Calculated properties

* tetragonal BaSr₂AlO₄F (I4/mcm, no. 140), temperature: 600, bands: hse06, doping: 19: Boltzmann transport at a constant relaxation time (r²SCAN's bands fitted to HSE06's, with spin-orbit coupling) n-type Seebeck coefficient S (10¹⁹ cm⁻³, 600 K, CRTA) -406 uV/K, conductivity effective mass m*c for 10¹⁹ cm⁻³ n-type doping at 600 K 0.68 m0, electron Fermi-surface complexity factor (carrier density 10¹⁹ cm⁻³, T = 600 K) 2.3, n-type PF_max (600 K, τ = 10 fs) 28.8 μW/(cm K²), peak thermoelectric power factor (PF) for electrons along the most favorable axis at 600 K with a constant relaxation time of 10 fs 40.4 μW/(cm K²), n-type PF_best/PF_worst at 600 K and the optimal doping for the best axis 1.8
* monoclinic AgGaTeSe (Cc, no. 9), temperature: 600, bands: hse06, doping: 19: Boltzmann transport at a constant relaxation time (r²SCAN's bands fitted to HSE06's, with spin-orbit coupling) n-type Seebeck coefficient S (10¹⁹ cm⁻³, 600 K, CRTA) -133 uV/K, conductivity effective mass m*c for 10¹⁹ cm⁻³ n-type doping at 600 K 0.14 m0, electron Fermi-surface complexity factor (carrier density 10¹⁹ cm⁻³, T = 600 K) 0.8, n-type PF_max (600 K, τ = 10 fs) 3.5 μW/(cm K²), peak thermoelectric power factor (PF) for electrons along the most favorable axis at 600 K with a constant relaxation time of 10 fs 3.7 μW/(cm K²), n-type PF_best/PF_worst at 600 K and the optimal doping for the best axis 1.1
* orthorhombic Cu₃TaTe₂Se₂ (Cmm2, no. 35), temperature: 600, bands: hse06, doping: 19: Boltzmann transport at a constant relaxation time (r²SCAN's bands fitted to HSE06's, with spin-orbit coupling) n-type Seebeck coefficient S (10¹⁹ cm⁻³, 600 K, CRTA) -497 uV/K, conductivity effective mass m*c for 10¹⁹ cm⁻³ n-type doping at 600 K 1.33 m0, electron Fermi-surface complexity factor (carrier density 10¹⁹ cm⁻³, T = 600 K) 2.4, n-type PF_max (600 K, τ = 10 fs) 29.6 μW/(cm K²), peak thermoelectric power factor (PF) for electrons along the most favorable axis at 600 K with a constant relaxation time of 10 fs 30.4 μW/(cm K²), n-type PF_best/PF_worst at 600 K and the optimal doping for the best axis 1.0
* tetragonal Cu₂ZnSiTe₄ (I4̄, no. 82), temperature: 600, bands: hse06, doping: 19: Boltzmann transport at a constant relaxation time (r²SCAN's bands fitted to HSE06's, with spin-orbit coupling) n-type Seebeck coefficient S (10¹⁹ cm⁻³, 600 K, CRTA) -318 uV/K, conductivity effective mass m*c for 10¹⁹ cm⁻³ n-type doping at 600 K 0.38 m0, electron Fermi-surface complexity factor (carrier density 10¹⁹ cm⁻³, T = 600 K) 1.9, n-type PF_max (600 K, τ = 10 fs) 16.5 μW/(cm K²), peak thermoelectric power factor (PF) for electrons along the most favorable axis at 600 K with a constant relaxation time of 10 fs 23.8 μW/(cm K²), n-type PF_best/PF_worst at 600 K and the optimal doping for the best axis 4.9
* tetragonal Ga₄SnSb₂Te (I4̄2m, no. 121), temperature: 600, bands: hse06, doping: 19: Boltzmann transport at a constant relaxation time (r²SCAN's bands fitted to HSE06's, with spin-orbit coupling) n-type Seebeck coefficient S (10¹⁹ cm⁻³, 600 K, CRTA) -232 uV/K, conductivity effective mass m*c for 10¹⁹ cm⁻³ n-type doping at 600 K 0.12 m0, electron Fermi-surface complexity factor (carrier density 10¹⁹ cm⁻³, T = 600 K) 3.7, n-type PF_max (600 K, τ = 10 fs) 35.9 μW/(cm K²), peak thermoelectric power factor (PF) for electrons along the most favorable axis at 600 K with a constant relaxation time of 10 fs 36.3 μW/(cm K²), n-type PF_best/PF_worst at 600 K and the optimal doping for the best axis 1.0
* rhombohedral CdAlSbTe (R3m, no. 160), temperature: 600, bands: hse06, doping: 19: Boltzmann transport at a constant relaxation time (r²SCAN's bands fitted to HSE06's, with spin-orbit coupling) n-type Seebeck coefficient S (10¹⁹ cm⁻³, 600 K, CRTA) -188 uV/K, conductivity effective mass m*c for 10¹⁹ cm⁻³ n-type doping at 600 K 0.15 m0, electron Fermi-surface complexity factor (carrier density 10¹⁹ cm⁻³, T = 600 K) 1.5, n-type PF_max (600 K, τ = 10 fs) 39.4 μW/(cm K²), peak thermoelectric power factor (PF) for electrons along the most favorable axis at 600 K with a constant relaxation time of 10 fs 51.4 μW/(cm K²), n-type PF_best/PF_worst at 600 K and the optimal doping for the best axis 3.1
* Li2PdO2 (Immm), temperature: 600, bands: hse06, doping: 19: Boltzmann transport at a constant relaxation time (r²SCAN's bands fitted to HSE06's, with spin-orbit coupling) n-type Seebeck coefficient S (10¹⁹ cm⁻³, 600 K, CRTA) -480 uV/K, conductivity effective mass m*c for 10¹⁹ cm⁻³ n-type doping at 600 K 1.04 m0, electron Fermi-surface complexity factor (carrier density 10¹⁹ cm⁻³, T = 600 K) 2.8, n-type PF_max (600 K, τ = 10 fs) 33.9 μW/(cm K²), peak thermoelectric power factor (PF) for electrons along the most favorable axis at 600 K with a constant relaxation time of 10 fs 60.6 μW/(cm K²), n-type PF_best/PF_worst at 600 K and the optimal doping for the best axis 9.6
* Cu2CdSiTe2Se2 (Fmm2), temperature: 600, bands: hse06, doping: 19: Boltzmann transport at a constant relaxation time (r²SCAN's bands fitted to HSE06's, with spin-orbit coupling) n-type Seebeck coefficient S (10¹⁹ cm⁻³, 600 K, CRTA) -240 uV/K, conductivity effective mass m*c for 10¹⁹ cm⁻³ n-type doping at 600 K 0.22 m0, electron Fermi-surface complexity factor (carrier density 10¹⁹ cm⁻³, T = 600 K) 1.7, n-type PF_max (600 K, τ = 10 fs) 9.8 μW/(cm K²), peak thermoelectric power factor (PF) for electrons along the most favorable axis at 600 K with a constant relaxation time of 10 fs 15.1 μW/(cm K²), n-type PF_best/PF_worst at 600 K and the optimal doping for the best axis 2.4
* ottemannite Sn2S3 (Pnma), temperature: 600, bands: hse06, doping: 19: Boltzmann transport at a constant relaxation time (r²SCAN's bands fitted to HSE06's, with spin-orbit coupling) n-type Seebeck coefficient S (10¹⁹ cm⁻³, 600 K, CRTA) -470 uV/K, conductivity effective mass m*c for 10¹⁹ cm⁻³ n-type doping at 600 K 0.57 m0, electron Fermi-surface complexity factor (carrier density 10¹⁹ cm⁻³, T = 600 K) 6.2, n-type PF_max (600 K, τ = 10 fs) 47.2 μW/(cm K²), peak thermoelectric power factor (PF) for electrons along the most favorable axis at 600 K with a constant relaxation time of 10 fs 63.3 μW/(cm K²), n-type PF_best/PF_worst at 600 K and the optimal doping for the best axis 2.9
* RbSn (I41/acd), temperature: 600, doping: 19: a constant relaxation time in r²SCAN with spin-orbit coupling n-type Seebeck coefficient S (10¹⁹ cm⁻³, 600 K, CRTA) -448 uV/K, CRTA Seebeck coefficient α at nh = 10¹⁹ cm⁻³ and T = 600 K 364 uV/K
* rhombohedral SbSiTe₃ (R3̄, no. 148), temperature: 600, bands: hse06, doping: 19: Boltzmann transport at a constant relaxation time (r²SCAN's bands fitted to HSE06's, with spin-orbit coupling) n-type Seebeck coefficient S (10¹⁹ cm⁻³, 600 K, CRTA) -222 uV/K, conductivity effective mass m*c for 10¹⁹ cm⁻³ n-type doping at 600 K 0.22 m0, electron Fermi-surface complexity factor (carrier density 10¹⁹ cm⁻³, T = 600 K) 1.4, n-type PF_max (600 K, τ = 10 fs) 29.2 μW/(cm K²), peak thermoelectric power factor (PF) for electrons along the most favorable axis at 600 K with a constant relaxation time of 10 fs 34.4 μW/(cm K²), n-type PF_best/PF_worst at 600 K and the optimal doping for the best axis 1.3
* monoclinic barium gallium arsenide (BaGa₂As₂) (P2/m, no. 10), temperature: 600, doping: 19: a constant relaxation time in r²SCAN with spin-orbit coupling n-type Seebeck coefficient S (10¹⁹ cm⁻³, 600 K, CRTA) -295 uV/K, CRTA Seebeck coefficient α at nh = 10¹⁹ cm⁻³ and T = 600 K 226 uV/K
* tetragonal copper indium aluminum sulfide (Cu₂InAlS₄) (I4̄, no. 82), temperature: 600, bands: hse06, doping: 19: Boltzmann transport at a constant relaxation time (r²SCAN's bands fitted to HSE06's, with spin-orbit coupling) n-type Seebeck coefficient S (10¹⁹ cm⁻³, 600 K, CRTA) -204 uV/K, conductivity effective mass m*c for 10¹⁹ cm⁻³ n-type doping at 600 K 0.26 m0, electron Fermi-surface complexity factor (carrier density 10¹⁹ cm⁻³, T = 600 K) 0.8, n-type PF_max (600 K, τ = 10 fs) 5.1 μW/(cm K²), peak thermoelectric power factor (PF) for electrons along the most favorable axis at 600 K with a constant relaxation time of 10 fs 5.3 μW/(cm K²), n-type PF_best/PF_worst at 600 K and the optimal doping for the best axis 1.2